Within RPBE on r²SCAN+rVV10 geometries, a T-phase (P4mm) KNbO3 (001) layer between two grounded Rh (001) contacts (single-domain slab of 16 cation layers, bottom plane NbO2, top plane KO, fcc Rh constrained to the slab's in-plane lattice, abrupt contacts, initially downward polarization spontaneously reversed to upward) (remark: not checked against measurements; a band edge is near the Fermi level in r2SCAN+rVV10, so carriers may spill into the film) is found to have a normal component of the electric field within the film (negative if directed against the polarisation) of -0.4 MV/cm.

Within DD-PBE0 on HSE06 geometries, zirconium-site lithium in monoclinic zirconium dioxide (charge -2, spin 1/2, about C1 symmetry, nucleus: Li with 5 O at 1.93 to 2.29 Å, part of the defect, 2.18 Å from the atom with the most spin) (remark: this charge is never the stable one) is found to have a ⁷Li Fermi contact coupling A_iso of -1.70 MHz, an axial component b of the ⁷Li hyperfine tensor (A∥ = A_iso + 2b) of 2.15 MHz, an e²qQ/h for ⁷Li of -0.08 MHz and a spin-up minus spin-down electron count in the atom's Voronoi cell of -0.003 electrons.

A Cl atom (bonded to Al of the surface) of the adsorbed product of the step TiCl4 → TiCl3* + Cl* on bare Al(111) (coverage 0.91 per nm²) was studied in r²SCAN+rVV10 (remark: the product may have lower forms), where its interatomic distance of the Cl-Al bond (adsorbate to substrate) equals 2.19 Å and its Δz above the uppermost heavy atom of the adsorbate-free surface equals 2.5 Å.

Within HSE06 on r²SCAN geometries, bulk AlP (F-43m) in which 3.12% of the phosphorus sites are occupied by carbon (impurity density 7.6×10²⁰ cm⁻³) (neutral dopants arranged periodically, fixed undoped r2SCAN cell, without spin-orbit interaction) (remark: not checked against measurements) is found to have an E_V(doped) − E_V(undoped) with the host cores aligned of 0.099 eV, a VBM spectral weight of 99 %, a carbon character of the valence band edge of 2.1 %, a doping-induced conduction band edge shift (aligned at the host cores) of 0.064 eV, a CBM spectral weight of 99 % and a carbon character of the conduction band edge of 0.7 %.

Within ωB97X-D3(BJ), the gas-phase conversion of RhF6 to Rh(HCOO)F5 via protonolysis by HCOOH with release of HF (remark: a species has a lower, rearranged form) is found to have a r(Rh–O) for the bond formed in the first product of 2.04 Å, a Mayer bond order of the first product's new rhodium–oxygen bond of 0.54 and a Hirshfeld atomic charge of rhodium in product 1 of 0.89 e.

Within HSE06-D3(BJ)//r²SCAN+rVV10, the reaction Cu(NMe2)* + Cl* + HNMe2(g) → Cu(NMe2)2* + HCl(g) at a top Cu atom (originally bonded to 4 Cl) on (001)-oriented CuCl2 surface (1.67 nm² surface cell) (remark: not checked against measurements; a lower magnetic state may exist; a state may be metastable; another spin state is close in energy; its electronic state is in doubt) is found to have a reaction energy for uptake of the ligand of 1.17 eV.

Within rev-vdW-DF2//r²SCAN+rVV10, the reaction Sn* + pyridine(g) → Sn(py)* (py = pyridine) at a top Sn atom (originally bonded to 5 O and 1 F) on rutile SnO2(110) fluorinated to a coverage of 9.3 F atoms/nm² (1.29 nm² surface cell) (remark: not checked against measurements; a state may be metastable; sensitive to the slab's thickness) is found to have a reaction energy for uptake of the ligand of 0.33 eV.

One C atom captured by the O monovacancy in RuO2 (ruthenium(IV) oxide) (P4_2/mnm) (3 Ru around C, vacancy creation plus C insertion, diamond and elemental O reservoirs) was studied in RPBE on rescaled r²SCAN geometries (remark: not checked against measurements; run without spin, though r2SCAN would give the crystal moments), where its solution energy without ZPE correction equals 3.17 eV.